DFT results

substrate-free ZrO2 film 2 cation layers thick, cut parallel to the (110) plane of the tetragonal P42/nmc crystal, indexed with a = 3.6 Å, b = 3.6 Å, c = 5.2 Å, no adsorbates, symmetry imposed | r2SCAN on r2SCAN+rVV10 geometries (remark: not checked against measurements) | energy of the parent bulk crystal relative to the bulk monoclinic (P21/c) phase: 79.8 meV per cation
a free-standing (110) film of 4 cation layers cut from tetragonal (P42/nmc) HfO2, indexed on a 3.6 × 3.6 × 5.2 Å cell, with 2 × (O replaced by 2 F) on each face per 26 Å² cell | PBEsol on r2SCAN+rVV10 geometries (remark: not checked against measurements) | energy of the parent bulk crystal relative to the bulk monoclinic (P21/c) phase: 134.8 meV per cation